Simulation summary

Task: estimate the DFT-PBEsol result for Sn2CP4 (Aea2, No. 41).
Answer: bulk modulus K 22 GPa

Task: estimate the DFT-PBEsol result for LiTaIrAl (F-43m, No. 216).
Answer: bulk modulus K 191 GPa

Task: estimate the PET-OMat-S (machine-learned potential) result for YScAu2Ge2 (P3m1).
Answer: bulk modulus K 95 GPa

Q: What does hybrid DFT (HSE06) give for Y3Ru2Au (P4/mmm, No. 123)?
A: The bulk modulus K is 107 GPa.

Q: What does DFT-PBEsol give for Zr4AsO2S (P-6m2, No. 187)?
A: The bulk modulus K is 167 GPa.

Q: What does hybrid DFT (HSE06) give for Sr2CuAgAl4Si2 (C2, No. 5)?
A: The bulk modulus K is 69 GPa.

Task: estimate the DFT-PBEsol result for Ru2GeAl (P4/mmm, No. 123).
Answer: bulk modulus K 231 GPa

Q: What does rVV10 give for ZrSn3S7Se (P3m1)?
A: The bulk modulus K is 37 GPa.

Task: estimate the hybrid DFT (HSE06) result for ordered Al0.25In0.75Se (Pm-3m, No. 221).
Answer: bulk modulus K 61 GPa

Q: What does PET-OMat-S (machine-learned potential) give for MgGeBi2 (I-42d, No. 122)?
A: The bulk modulus K is 34 GPa.

Q: What does DFT-PBEsol give for PtPd5As (P4/mmm, No. 123)?
A: The bulk modulus K is 196 GPa.

Q: What does SevenNet-l3i5 (machine-learned potential) give for NbRuCuAl (F-43m, No. 216)?
A: The bulk modulus K is 223 GPa.

Q: What does DFT (LDA) give for CsO4Br (F-43m, No. 216)?
A: The bulk modulus K is 26 GPa.

Q: What does SevenNet-l3i5 (machine-learned potential) give for V3Mo (P4/mmm, No. 123)?
A: The bulk modulus K is 189 GPa.

Task: estimate the DFT-PBEsol result for Sr2Ca2Mg2Sb2AsP (Cm, No. 8).
Answer: bulk modulus K 40 GPa

Q: What does DFT (LDA) give for ordered CoSn1.5Si0.5 (Pn-3m, No. 224)?
A: The bulk modulus K is 125 GPa.